compound; symmetry; theory; ⟨V_Bader⟩(Ca) [Å3]; ⟨V_Bader⟩(Bi) [Å3]; ⟨V_Bader⟩(Sb) [Å3]; ⟨V_Bader⟩(I) [Å3]
monoclinic Ca₄BiSbI₂; #10; r²SCAN+rVV10; 15.8; 54.7; 53.5; 52.7